Calculated properties

Zr4S7Se (space group No. 8), two-dimensional structure, 1-layer-thick film by rVV10 -> energy of cleavage 0.4 J/m2
O3-cobalt(IV) oxide, two-dimensional structure, 4-layer-thick film by r²SCAN+D3(BJ) -> energy of cleavage 0.4 J/m2
tantalum tungsten rhenium sulfide TaWReS6 (space group No. 8), two-dimensional structure, 2-layer-thick film by SevenNet-0+D3(BJ) (machine-learned potential) -> energy of cleavage 0.6 J/m2
TaSn4S5Se5 (space group No. 8), two-dimensional structure, 2-layer-thick film by r²SCAN+D3(BJ) -> energy of cleavage 0.3 J/m2